Simulation summary

We ran HSE on a missing O atom near the interface of SiO₂ with 4H-SiC(11̄00) (at a depth of 3.2 Å in amorphous SiO₂ from interface 2, 2-fold coordinated by Si) (remark: one site in one model; a metastable level; not converged with the cell's size; this method missed its lab check) and found that its transition level above valence band of 4H-SiC (+2/+1) is 0.72 eV, its transition level below conduction band of 4H-SiC (+2/+1) is 2.41 eV, its transition level above valence band of amorphous SiO2 (+2/+1) is 3.14 eV and its transition level below conduction band of amorphous SiO2 (+2/+1) is 4.34 eV.